DFT results

Within optB88-vdW//rev-vdW-DF2, NH₃* → NH₂* + H* on Mo(110) precovered with 4.5 N(CH₃)₂/nm² (1.12 nm² cell) (remark: the same calculation in rev-vdW-DF2 missed its lab check on clean surfaces' barriers; the barrier may be too high, as the path starts above the reactants' lowest state; the layer rearranges into a higher form than its reference, and a lower one may exist) is found to have an energy of the transition state less that on the clean surface, both relative to the gas of 0.50 eV. Within r²SCAN+rVV10//rev-vdW-DF2, the reaction Ru(EtCp)(dmpd)* + O* → Ru(CH3C(CH)CHC(CH2)CH3)(EtCp)* + OH* on Ru(0001) precovered with 7.5 O per nm² (1.59 nm² cell, dmpd: 2,4-dimethylpentadienyl) (remark: the same calculation in rev-vdW-DF2 missed its lab check on clean surfaces' barriers; the clean surface's cell may differ in width) is found to have an energy of the transition state less that on the clean surface, both relative to the gas of 0.62 eV. the reaction H2* → 2 H* on Ir(111) precovered with 1.9 CH2CHCH2 per nm² (1.03 nm² cell) was studied in rev-vdW-DF2 (remark: this method missed its lab check on clean surfaces' barriers; the saddle is mainly another motion than the bond's breaking; the clean surface's value is doubtful), where its energy of the transition state less that on the clean surface, both relative to the gas equals 0.05 eV. Within optB88-vdW//rev-vdW-DF2, acac ligand detachment from Rh(acac)3* to give Rh(acac)2* + acac* on Rh(111) with Si preadsorbed at 10.2 × 10¹⁴ atoms/cm² (1.57 nm² cell, acac: acetylacetonate) (remark: the same calculation in rev-vdW-DF2 missed its lab check on clean surfaces' barriers; the saddle is mainly another motion than the bond's breaking; the clean surface's value is doubtful) is found to have an energy of the transition state less that on the clean surface, both relative to the gas of 0.01 eV.